{"formula": "amorphous In-Ga-Zn oxide (In:Ga:Zn = 1:1:2)", "case": "Zn atom (bonded to 4 O at 1.89 to 2.06 Å), defect-free, quenched sample 8", "xc": "LAK on r2SCAN geometries", "remark": "such values missed their lab check; a learned potential made the glass", "⁶⁷Zn quadrupole coupling constant (C_Q) [MHz]": 27.0}
{"formula": "amorphous SiO2 slab bearing 4.1 OH per square nanometer of surface", "case": "band of the wag of CH2 bonded to C and N (2 modes per cell) at the reacting site after the step O-H* + SiMe3(NC4H8) → O-SiMe2(NC4H8)* + CH4, lateral cell size 1.5 nm²", "xc": "r2SCAN+rVV10", "remark": "such values missed their lab check in r2SCAN+rVV10; one small patch, and a learned potential made the glass; the product may have lower forms", "ν̃_harm of the band's lowest-wavenumber component [cm-1]": 1344, "ω_harm (highest mode of the band) [cm-1]": 1366}
{"formula": "Ga(CH3CH)(C2H5)2 + CHF3 abstraction channel of the gas-phase Ga(C2H5)3 + CF3 reaction", "xc": "r2SCAN-D4//ωB97X-D3(BJ)", "remark": "the same calculation in ωB97M-V missed its lab check on activation energies", "doublet TS enthalpy relative to isolated reactants (T = 298 K) [kJ mol⁻¹]": 1.2}
{"formula": "amorphous Al2O3 on amorphous InGa3Zn2O8", "case": "O atom (bonded to 4 Al at 1.94 to 2.17 Å; 2.7 Å from the defect's centre; 2.0 Å into the amorphous Al2O3 from the interface) at an O vacancy (charge +2; 1.9 Å into the amorphous Al2O3 from the interface) in a stack", "xc": "HSE06 ΔSCF", "remark": "atoms' shifts narrowly missed their lab check; one small model of the interface", "E_B − ⟨E_B⟩ for O 1s (average taken inside the amorphous Al2O3 without the defect) [eV]": 1.01}
{"formula": "amorphous multicomponent oxide with In, Ga and Zn cations in a mole ratio of 3:2:1", "case": "In atom (bonded to 5 O; to 6 O without the defect; 2.36 Å from the defect) at an O vacancy (charge 0; the missing O was bonded to 3 In and 1 Ga; nearest metals In at 1.9 Å, In at 2.1 Å, In at 2.4 Å, Ga at 2.4 Å and Ga at 3.7 Å)", "xc": "r2SCAN", "remark": "not checked against measurements; a learned potential made the glass; it may ionize in a larger cell; with the core hole its sign may differ", "In 1s binding energy shift in the initial-state approximation, relative to the In mean in the pristine film [eV]": -0.50, "ΔE_B(In 1s, initial state) with respect to the same site in the defect-free cell [eV]": 0.18}
{"formula": "one cesium atom on free-standing monolayer 1H-WS2 with oxygen in place of one sulfur of the upper face", "case": "transition-state structure for through-plane migration across the sheet", "xc": "r2SCAN+rVV10", "z − z_mid, with z_mid the mid-plane of the sheet [Å]": -0.20, "Bader partial charge of cesium [e]": 0.62, "Hirshfeld magnetic moment of Cs [μB]": 0.08, "net magnetic moment (spin) [μB]": 1, "shortest Cs–O interatomic distance [Å]": 2.34, "shortest Cs–W interatomic distance [Å]": 2.44}
{"formula": "HCOOH on mono-F-terminated Si(100)-(2×1), both dimer atoms carrying one F each", "case": "undissociated, 0.85 molecules/nm²", "xc": "r2SCAN+rVV10", "remark": "at best metastable, as a reacted form is lower in r2SCAN+rVV10", "shortest donor-H-to-acceptor distance in O-H···F hydrogen bonds from the adsorbate [Å]": 1.76, "largest change in C-O bond length on adsorption [Å]": -0.029, "largest change in O-H bond length on adsorption [Å]": 0.006, "largest change in C-H bond length on adsorption [Å]": -0.005}
{"formula": "Ia-3 phase of In2O3 with selenium incorporated at 3.12% of its indium sites (9.5×10²⁰ dopants per cm³)", "case": "uncharged dopants in a regular array, each next to 6 oxygen atoms, r2SCAN lattice as before doping, point symmetry 1 at the dopant, SOC ignored", "xc": "TASK on r2SCAN geometries", "remark": "not checked against measurements; another form is close in energy, and other methods may prefer it; one dopant per cell can't show mixed charge states", "number of conduction electrons per impurity atom": 1}